Simulation summary

| formula | system | theory | result |
|---|---|---|---|
| surface obtained by adding 12.6 F atoms per nm² to bare Al(100) | recoil ejection of AlF from the surface, kick along the outward normal to the group AlF as a whole with ligands that it shared with its neighbours, which has 5 Al-F, 2 Al-Al and 1 F-Al bonds to the surface and whose Al lies 1.16 Å below the highest atom, 1.27 nm² cell at 0 K, one trajectory after a recoil of 13.35 eV | r2SCAN molecular dynamics | maximum atomic displacement in the slab as the AlF clears the surface 1.44 Å |
| initially bare Si(100), with buckled dimers (p(2×2)), then modified (added HBr: 6.8 per nm²) | recoil ejection of SiBr3(SiH) from the surface, kick along the outward normal to the group SiBr3(SiH) as a whole, which has 2 Si-Si bonds to the surface and whose Si lies 3.10 Å below the highest atom, 1.18 nm² cell at 0 K, one trajectory after a recoil of 7.341 eV | r2SCAN molecular dynamics | maximum atomic displacement in the slab as the SiBr$_3$(SiH) clears the surface 0.54 Å |